We ran r²SCAN on RhSr2SbO6 (P21/c, No. 14) and found that its stiffness matrix element C46 is -4.3 GPa.